r2SCAN+rVV10 predicts that a free-standing wurtzite (P6_3mc) AlN(11-20) slab with 5 cation layers (bare) (remark: not checked against measurements) has a mean bond length of N bound to 3 cations (at the surface) of 1.81 Å and a mean Bader charge of N bound to 3 cations (at the surface) of -2.35 e.